DD-PBE0 on HSE06 geometries gives a Sn substitutional on Si next to a Hf substitutional on Si in low quartz (silica) (charge -1, spin 1/2, about C1 symmetry, nucleus: Si with 4 O at 1.59 to 1.64 Å, 3.03 Å from the atom with the most spin) (remark: a lower, rearranged state exists; the isotropic part lacks core polarization) a ²⁹Si isotropic hyperfine coupling constant of 9.51 MHz and an anisotropic ²⁹Si hyperfine constant b (A∥ = a + 2b) of -0.47 MHz.
r2SCAN on HSE06 geometries predicts that a Ti substitutional on Hf next to an Al substitutional on Si in hafnium silicate (HfSiO4) (space group I41/amd) (charge +1, spin 1, about C1 symmetry, nucleus: Si with 4 O at 1.60 to 1.65 Å, 3.47 Å from the atom with the most spin) (remark: the isotropic part lacks core polarization) has a ²⁹Si isotropic hyperfine coupling constant of 8.34 MHz and an anisotropic ²⁹Si hyperfine constant b (A∥ = a + 2b) of 0.25 MHz.